DFT results

Y2SH4 [#166] was studied in r2SCAN meta-GGA, where its lowest zone-centre optic mode frequency (negative when imaginary) equals 113.6 cm⁻¹, its mean clamped-ion dielectric constant equals 6.988 and its n_avg (long-wavelength limit, mean over directions) equals 2.643.

ordered Ba0.5Sr0.5ZnIn [#8] was studied in BEEF-vdW, where its atomic volume equals 30 Å^3/atom.

AlAgSe2O8 [#12] was studied in r2SCAN meta-GGA (remark: doubtful), where its reciprocal of the direction-averaged inverse hole effective mass equals 5.353 m0.

Within evGW0@r²SCAN, chalcopyrite SnZnAs2 (-1.6% uniaxial strain along [001]) is found to have a calculated E_g (direct) of 0.621 eV. Experiment gives unstrained SnZnAs2 (I-42d) a band gap of 0.7 eV.